Computed values

## SrFe2O4 (Cmc21), (110) surface
DFT-r2SCAN results
ionisation energy: 4.53 eV

## Mg3H2O2 (R-3m), (0001)-oriented surface
r2SCAN+rVV10 results
ionisation energy: 7.35 eV

## Cs2SnBr2F2 (Pnma), (0 1 0)-oriented surface
r2SCAN+rVV10 results
ionisation energy: 5.71 eV

## barium zirconium sulfide (P63/mmc), (10-10)-oriented surface
r2SCAN+U results
ionisation energy: 5.25 eV